Q: What does r²SCAN give for La segregated at the Σ3 (111)[1-10] symmetric tilt grain boundary in fcc Cu (most stable solute configuration, Γ = 1/0.66 atoms/nm²)?
A: The nearest Cu neighbor distance of the La solute is 2.68 Å, the Q_Bader(La solute) is 1.09 e and the lanthanum solute atomic volume from Voronoi analysis is 14.1 Å^3.

Q: What does TASK give for zinc on the hafnium site near the interface of a-HfO2 on a-InGa3Zn2O8 (1.7 Å from interface 1 in a-HfO2, coordinated by 6 O) (remark: one site in one model; a metastable level in HSE06; not converged with the cell's size; the same calculation in HSE06 missed its lab check)?
A: The trap energy ET − EV for the -1/-2 transition, with respect to the a-InGa3Zn2O8 valence band is 0.76 eV.

Task: estimate the r²SCAN result for an O atom (bonded to 2 In and 2 Zn at 2.06 to 2.15 Å) in non-crystalline In-Zn oxide of metal composition In:Zn = 2:1 (defect-free, melt-quenched sample 4) (remark: such values missed their lab check; a learned potential made the glass).
Answer: C_Q(¹⁷O) -1.48 MHz and EFG asymmetry parameter η 0.49

Task: estimate the r²SCAN result for zinc replacing carbon in W2C (tungsten semicarbide) (P-31m, No. 162) (energetically preferred site among the inequivalent ones).
Answer: Bader charge on Zn -0.26 e, atomic magnetic moment of zinc 0 μ_B, relaxation volume 7.5 Å^3, closest Zn-C contact 2.16 Å and closest Zn-W contact 2.41 Å

Q: What does HSE06 ΔSCF on r2SCAN+rVV10 geometries give for a Pt atom (bonded to 5 C, and to Si of the surface) of intact adsorbed Pt(MeCp)Me3 on Si(100)-p(2×2) (clean, buckled dimers) (surface concentration Γ = 0.85 nm⁻²) (remark: not checked against measurements; partly dissociated, with a bond stretched by over 18%; at best metastable, as a reacted form is lower; less sure for a transition metal in a compound)?
A: The core-level Pt 4f7/2 binding-energy shift (relative to Pt bonded to 8 C in gaseous Pt(MeCp)Me3) is -1.04 eV.

Task: estimate the r2SCAN molecular dynamics result for the recoil ejection of HfBr from the surface of hydroxylated monoclinic HfO2(001), with 7.6 bridging OH per nm², then modified (OH replaced by Br: 0.9 per nm²) (kick along the outward normal to the group HfBr as a whole, which has 6 Hf-O bonds to the surface and whose Hf lies 2.44 Å below the highest atom, 1.06 nm² cell at 0 K, one trajectory after a recoil of 17.0 eV) (remark: may be off, as the trajectory didn't conserve energy well).
Answer: increase in potential energy at t = 14.8 fs 1.57 eV, increase in potential energy at t = 31.3 fs 3.11 eV, increase in potential energy at t = 47.8 fs 4.33 eV, increase in potential energy at t = 65.8 fs 5.95 eV, increase in potential energy at t = 88.3 fs 7.69 eV and increase in potential energy at t = 115.3 fs 8.76 eV

Q: What does LAK on r2SCAN geometries give for an O atom (bonded to 3 Ga; 3.10 Å from the defect) (the lower in coupling of 2 such) at interstitial H (charge -1; as H on metal; nearest metals Ga at 1.7 Å, Ga at 1.8 Å, Ga at 2.6 Å, Zn at 2.7 Å and In at 3.1 Å) in amorphous multicomponent oxide with In, Ga and Zn cations in a mole ratio of 1:4:1 (remark: such values missed their lab check; a learned potential made the glass; usually not the lowest form at this charge)?
A: The C_Q(¹⁷O) is 5.31 MHz.

Q: What does harmonic transition-state theory on RPBE//rev-vdW-DF2 give for the reaction SiIN(CH3)2* → N(CH3)2* + SiI* on Mo/Si-terminated tetragonal MoSi2(110) (remark: an adsorbate has partly split)?
A: The 200 °C forward rate constant, log10(k/s⁻¹) is 4.0, the 300 °C forward rate constant, log10(k/s⁻¹) is 5.7 and the 400 °C forward rate constant, log10(k/s⁻¹) is 6.9.